DFT results

[HSE06 hybrid DFT] NbTiB4 [P6/mmm]: density of states within about 0.2 eV of the Fermi level = 0.202 states/eV per atom